LC-ωPBE predicts that a threefold-coordinated As atom (two Ga neighbors, one Al neighbor, one dangling bond) near the Al2O3/As-terminated GaAs(001) interface (1.0 Å into the GaAs from interface 2, the lower As-terminated (001) face of GaAs against Al2O3, total charge 0, reaction: As• + H2O → As-OH + H) (remark: one path at one site in one model; the released atom ends up bonded, not free; an end point may not be fully relaxed; the end is hardly a minimum; the path dips below its start; the reactants have a lower arrangement; the products have a lower arrangement; not checked against measurements) has a total-energy change from initial to final state of 0.97 eV.